Computed values

At the LAK on r²SCAN geometries level, non-crystalline In–Ga–Zn oxide with [In]:[Ga]:[Zn] = 1:3:2 (defect-free) (remark: such values missed their lab check; a learned potential made the glass) shows a mean size of the quadrupole coupling C_Q of ¹⁷O (mean over 8 quenched samples) of 3.92 MHz, a mean size of the quadrupole coupling C_Q of ¹⁷O (lowest of 8 quenched samples) of 3.66 MHz, a mean size of the quadrupole coupling C_Q of ¹⁷O (highest of 8 quenched samples) of 4.13 MHz, a scatter (1σ) of the mean size of the quadrupole coupling C_Q of ¹⁷O (over 8 quenched samples) of 0.14 MHz, a mean size of the quadrupole coupling C_Q of ⁶⁷Zn (mean over 8 quenched samples) of 22.1 MHz and a mean size of the quadrupole coupling C_Q of ⁶⁷Zn (lowest of 8 quenched samples) of 20.3 MHz. At the HSE06 on r²SCAN geometries level, the 102 O atoms in non-crystalline In–Ga–Zn oxide with [In]:[Ga]:[Zn] = 2:3:1 (defect-free, quenched sample 6) (remark: such values missed their lab check; a learned potential made the glass) shows a mean size of the quadrupole coupling C_Q of ¹⁷O (over all) of 4.26 MHz, a mean size of the quadrupole coupling C_Q of ¹⁷O (over the 68 bonded to 3 metals) of 5.06 MHz and a mean size of the quadrupole coupling C_Q of ¹⁷O (over the 33 bonded to 4 metals) of 2.53 MHz.